Compound	Space group	System	Functional	Remark	Result
β-Si3N4(0001) with 6.0 OH and 6.0 NH per nm²	-	etch step (*N)2(*NH)Si(OH) + H2O(g) + H2O(g) → (*N)2Si(OH)2···*NH2 + H2O(g) (H2O adding across the Si-N back bond (to *NH), with a second H2O as the proton's relay), 1.50 nm² cell	r2SCAN+rVV10	the surface is metastable, as it has a lower form	zero-point vibrational energy (ZPVE) correction to the barrier height from the adsorbed state -0.11 eV; ΔZPE (separated reactants → TS) 0.10 eV; ZPE correction to the coadsorption energy of both molecules before reaction 0.21 eV; change in zero-point energy from isolated reactants to isolated products 0.16 eV
zirconium boride (ZrB2)	P6/mmm	Hf diffusion by exchange with a vacancy, at a Zr lattice site with a paired Zr vacancy, rich limits bounded by the pure elements or by spontaneously forming vacancies, no competing compounds included	PBEsol on r2SCAN geometries	the same calculation in r2SCAN missed its lab check; may not be converged with the cell's size; diffusion in real samples may be far faster	activation energy of diffusion with equilibrium vacancies, Zr-rich 12.01 eV; activation energy of diffusion with equilibrium vacancies, B-rich 8.77 eV